First-principles data

Ir, (001) film, about 10 Å thick, with Ru for the outermost Ir by vdW-DF -> E_vac − EF 4.78 eV
BFe(001) slab (Pnma), 7.9 Å film by optB88-vdW -> net magnetic moment μ 0.81 μ_B/atom
InGaAl2O6 (R3), neutral Ga vacancy, 40-atom cell, from the pure elements by PBEsol -> formation energy 9.20 eV
SrCaTi2O6 (I-42m), (100) surface, 10.9 Å film by PBE -> electron affinity χ 3.57 eV